Simulation summary

DFT-HSE06 gives tetragonal (P42/nmc) HfO2 with Sr on 3.12% of the cation sites, compensating vacancies on 1.56% of the O sites and uncompensated vacancies on 1.56% of the O sites (stress-free, one quasi-random Hf31SrO62 cell) (remark: not checked against measurements; the tetragonal cell is distorted, and is tetragonal only on average) a smallest of the three pseudocubic lattice parameters of 5.091 Å, an intermediate edge length of the pseudocubic cell of 5.093 Å and a longest cell edge in the pseudocubic setting of 5.161 Å.

optB88-vdW//rev-vdW-DF2 predicts that the reaction Ti(CH3)2(Cp)* → Ti(CH3)(Cp)* + CH3* on Si-terminated TiSi(210) (axes b < c < a) (remark: the same calculation in rev-vdW-DF2 missed its lab check) has a barrier height from the adsorbed reactant to the transition state of 0.53 eV.

r2SCAN on r2SCAN+rVV10 geometries predicts that a freestanding (101)-oriented tetragonal ZrO2 (P42/nmc) thin film with a thickness of 6 cation layers (Miller indices referred to a 3.6 × 3.6 × 5.2 Å cell, clean surfaces, 2 Nd substituting for Zr and 1 O vacancy per 45 Å² cell, dopants in the central layers) (remark: not checked against measurements; the doped film is only metastable; includes a rearrangement of a face) has a Nd incorporation energy from hexagonal Nd2O3 with monoclinic ZrO2 formed of -0.053 eV per Nd and a vacuum-level step change abs(ΔE_vac(doped) − ΔE_vac(undoped)) of 0.53 eV.

DFT-r2SCAN gives lead substituting for magnesium (PbMg) in cubic ordered Mg0.125Zn0.875Se (space group F-43m, No. 216) (ordered alloy) a Pb–Se nearest-neighbour bond length for charge +1 of 2.74 Å, a displacement of Pb from the lattice site in charge state +1 of 0.03 Å, a Pb–Se nearest-neighbour bond length for charge 0 of 2.85 Å and a displacement of Pb from the lattice site in charge state 0 of 0.23 Å.

DFT-r2SCAN gives a Zn atom (bonded to 4 O; 3.30 Å from the defect) at an O vacancy with one H 2.9 Å away (charge -1; as H on metal; the missing O was bonded to 4 Zn; the metals nearest to the vacant site are Zn at 1.1 Å, Zn at 1.6 Å, Zn at 2.2 Å, Zn at 3.2 Å and Zn at 3.3 Å) in amorphous In-Ga-Zn-O (In:Ga:Zn = 1:1:4) (remark: such values missed their lab check; a learned potential made the glass; metals trap two of the electrons, and in HSE06 such forms are almost never as stable as charge +1; includes a lasting rearrangement of the glass) a ⁶⁷Zn quadrupole coupling C_Q (eQV_zz/h) of -12.2 MHz and an EFG asymmetry parameter η of 0.10.

PBEsol ΔSCF on HSE06 geometries predicts that a Zr atom (bonded to 5 O at 2.00 to 2.13 Å; 2.4 Å from the defect's centre; 0.4 Å into the amorphous ZrO2 from the interface) at an O vacancy (charge 0; 2.0 Å into the amorphous Al2O3 from the interface) in a stack of non-crystalline ZrO2 layer over a non-crystalline Al2O3 underlayer (remark: atoms' shifts narrowly missed their lab check; one small model of the interface) has a Zr 3d BE shift (reference: mean peak position inside the amorphous ZrO2, defect absent) of -0.36 eV, an initial-state contribution to the Zr 3d core-level shift relative to the mean line position inside defect-free amorphous ZrO2 of -0.32 eV and a Zr 3d CLS, screening part (ref. mean line inside defect-free a-ZrO2) of -0.04 eV.

r2SCAN ΔSCF on r2SCAN+rVV10 geometries predicts that a C atom (in C4H12NO3Si; bonded to 3 H and C; C-C 1.52 Å) of the adsorbed product of the step O-SiH2(NEt2)* + O3 → O-SiH2(NEtCHMe-OOOH)* (earlier: SiH2(NEt2)2 binds at O-H and loses NEt2 as HNEt2) on α-cristobalite SiO2 (101) with silanol number α_OH = 4.9 nm⁻² (single silanols) (surface coverage 0.61 nm⁻²) (remark: its lab check passed, but had no case like this; the product may have lower forms) has an E_B(C 1s) (adsorbate-free surface E_vac = 0, calibrated to one experimental line) of 290.08 eV.

DFT-PBEsol predicts that wurtzite ZnO co-doped with Na (16.7% of cation sites) and Y (16.7% of cation sites) (fully relaxed, single Zn32Na8Y8O48 SQS) (remark: not checked against measurements) has a low-frequency dielectric constant for E ⊥ c, clamped cell of 13.09 and a κ_33 (static, fixed strain) of 15.40.

DFT-HSE06 predicts that Ge+Ti co-substituted ZrO2 with the tetragonal P42/nmc structure (cation-site fractions: 6.25% Ge, 6.25% Ti) (fully relaxed, single Zr28Ge2Ti2O64 SQS) (remark: not checked against measurements; the tetragonal cell is distorted, and is tetragonal only on average) has a theoretical band gap (counting any defect levels) of 4.80 eV.

rev-vdW-DF2 gives SiH3SiHSiH3/Si-terminated NbSi2(10-12) with an F precoverage of 16.3 nm⁻² (surface cell area 1.53 nm²) (remark: this method missed its lab check on clean surfaces; the surface itself rearranges; the layer rearranges into a lower form than its reference; an adsorbed state may be short-lived; the layer has a lower arrangement that the search missed; may include a further rebuilding of the surface) an adsorption energy difference from the bare surface (positive if weaker) of 1.30 eV.

r2SCAN ΔSCF on r2SCAN+rVV10 geometries predicts that a surface Si atom (bonded to 2 Si and Ge, and to S of the adsorbate; 0.7 Å below the adsorbate-free surface's top heavy atom) beside intact adsorbed EtSH on adsorbate-free (100) surface of Si0.5Ge0.5 with p(2×2)-ordered tilted dimers (surface coverage 0.82 nm⁻²) (remark: its lab check passed, but had no case like this; one random arrangement of the alloy) has an E_B(Si 2p3/2) (adsorbate-free surface E_vac = 0, calibrated to one experimental line) of 104.69 eV, a binding energy offset of the silicon 2p3/2 photoemission peak from the substrate's own peak of 0.48 eV, an initial-state term of ΔE_B(Si 2p3/2) relative to the substrate line of 0.36 eV and a Si 2p3/2 final-state shift vs. the substrate line of 0.12 eV.

HSE06 on r2SCAN+rVV10 geometries predicts that zincblende Zn0.67Mg0.33O with 4.17% Zr and 4.17% charge-compensating vacancies on the cation sublattice (fully relaxed, single Zn28Mg16Zr2O48 SQS) (remark: not checked against measurements) has an energy relative to the wurtzite-type (B4) structure of 40.8 meV per formula unit.